C₇H₆N₂O₂S [Pna2₁, no. 33] | r2SCAN+rVV10 | formation energy: -0.1 eV/atom
AgTaF₆ (silver hexafluorotantalate) [C2/m, no. 12] | r2SCAN meta-GGA | formation energy: -3.0 eV/atom
Ag₄CuCl₈ [C2/m, no. 12] | r2SCAN+U+rVV10 | formation energy: -0.6 eV/atom
Sr3Th2UN6 [C2/m] | r2SCAN meta-GGA | formation energy: -1.5 eV/atom
Y₂RuZn [P4/mmm, no. 123] | r2SCAN meta-GGA | formation energy: -0.4 eV/atom
PdIn₂ [Fm3̄m, no. 225] | r2SCAN meta-GGA | formation energy: -0.5 eV/atom
Sc3Ni2 [R-3] | r2SCAN meta-GGA | formation energy: -0.4 eV/atom
Sc₄Co₂CuZn [R3̄m, no. 166] | r2SCAN meta-GGA | formation energy: -0.3 eV/atom
RbLaBe₂F₈ [R3̄, no. 148] | r2SCAN meta-GGA | formation energy: -3.7 eV/atom
YZrAg [Cmcm, no. 63] | r2SCAN meta-GGA | formation energy: -0.1 eV/atom
Rb₃Ba₂NpTe₆ [C2/m, no. 12] | r2SCAN+rVV10 | formation energy: -1.4 eV/atom
RbCO₃ [C2/c, no. 15] | r2SCAN meta-GGA | formation energy: -1.5 eV/atom